DFT results

The F–N complex (FO–NO) in bixbyite Y2O3 (charge +1, spin 1/2, about C1 symmetry, nucleus: Y with 4 O at 2.16 to 2.30 Å, 1 N at 2.31 Å and 1 F at 2.53 Å, 2.31 Å from the atom with the most spin) was studied in HSE06 (remark: the isotropic part lacks core polarization), where its isotropic ⁸⁹Y hyperfine coupling a equals 8.39 MHz and its axial ⁸⁹Y hyperfine coupling b (A∥ = a + 2b) equals -0.20 MHz.